{"compound": "strontium iodide", "space_group": "Pbca", "method": "DFT (r2SCAN)", "density [g/cm³]": 4.43, "energy above competing phases [meV/atom]": 9, "cohesive energy [eV/atom]": 3.38, "experimental value": "density = 4.55 g/cm³, cohesive energy = 3.23 eV per atom (heats of formation)"}
{"compound": "AgMgGaTe3", "space_group": "Cm", "method": "hybrid DFT (HSE06)", "theoretical least direct gap [eV]": 1.08, "theoretical band gap with spin-orbit coupling [eV]": 0.96}
{"compound": "NiWO4", "space_group": "P2/c", "system": "u: Ni 4.4", "method": "r2SCAN+U with 4.4 eV on Ni", "overpotential of oxygen evolution [V]": 1.13, "free energy of the step from OH to O [eV]": 2.36, "free energy of adsorbed OH [eV]": 2.31}
{"compound": "Sn2Te3", "space_group": "R-3m", "method": "DFT (r2SCAN)", "energy of the cheapest swap of two unlike atoms [eV]": 1.23}
{"compound": "zinc-blende PbTe", "space_group": "F-43m", "method": "HSEsol", "magnetic moment [μB/atom]": 0.00}
{"compound": "HfNbC2(110) slab", "space_group": "P4/mmm", "method": "DFT (r2SCAN)", "surface energy [J/m2]": 1.58}
{"compound": "IrGa15Bi8P8", "space_group": "C2", "method": "r2SCAN+rVV10", "density [g/cm³]": 6.60, "energy above competing phases [meV/atom]": 158, "cohesive energy [eV/atom]": 3.34, "states at Fermi level [per eV per atom]": 0.12}
{"compound": "Fe5Ga2Si", "space_group": "C2/m", "method": "DFT (r2SCAN)", "largest atomic moment [μB]": 2.77, "magnetisation [T]": 1.50, "size of the spin polarisation at Fermi level [%]": 38}
{"compound": "Pd3Au5", "space_group": "P-4m2", "method": "DFT (r2SCAN)", "density [g/cm³]": 16.42, "energy above competing phases [meV/atom]": 3, "cohesive energy [eV/atom]": 3.78, "states at Fermi level [per eV per atom]": 0.31}
{"compound": "TiV2O4", "space_group": "Fd-3m", "system": "gap: own, wavelength: 589, thickness: 500", "method": "r2SCAN+U", "theoretical height of the onset of absorption above the band gap [eV]": 0.12, "theoretical Kane energy of the transition across the least direct gap [eV]": 0.01, "refractive index at 589 nm": 3.42, "birefringence at 589 nm": 0.686}
{"compound": "niobium phosphide", "space_group": "P-6m2", "method": "DFT (r2SCAN)", "shear modulus [GPa]": 119, "Young's modulus [GPa]": 296}
{"compound": "Bi7MoSb24S48", "space_group": "Cm", "system": "anion: S", "method": "r2SCAN+rVV10", "energy of hydrolysis to H2S [eV per H₂O]": 0.31}